DFT results

compound; symmetry; case; method; remark; result
Ba3AsCl3; Pm-3m; -; r2SCAN+D3(BJ); -; cell volume per atom 38.2 A^3/atom
CrRh3; Pm-3m; -; PBEsol; -; "density of states N(E) averaged over approximately EF ± 0.2 eV 0.912 states/eV per atom; mean magnitude of the group velocity on the Fermi surface 4.753 10⁵ m/s; spin polarization P close to the Fermi level 39.76 %; largest single-site spin moment (m_max) 1.662 μ_B"
Ca2SrBr6; P-62m; -; MACE-MPA-0+D3(BJ) (machine-learned potential); without LO-TO splitting; highest Γ-point phonon frequency 182 cm⁻¹
Mg2GeO4; Imma; uniaxial strain ∥ [001]: -1%; r²SCAN; -; "E(ε) − E(0) 0.619 meV per atom; applied uniaxial stress (σ > 0 for tension) -1.946 GPa"
Si3Ge2Sn; I-4m2; uniaxial strain ∥ [001]: +1.2%; PET-OMat-S (machine-learned potential); -; cell volume per atom 23.8 A^3/atom
Sn2C; Fm-3m; -; LDA; -; "density of states N(E) averaged over approximately EF ± 0.2 eV 0.289 states/eV per atom; mean magnitude of the group velocity on the Fermi surface 7.974 10⁵ m/s"
BaSi6N8O; Imm2; ε_biax = -1.2% in the (001) plane; BLYP+D3; -; calculated smallest valence-to-conduction band gap at the same k-point 4.525 eV
VAsO5; P4/nmm; -; r2SCAN+D3(BJ); doubtful: two programs disagree under rVV10; lowest zone-centre optic mode frequency (negative when imaginary) -85.03 cm⁻¹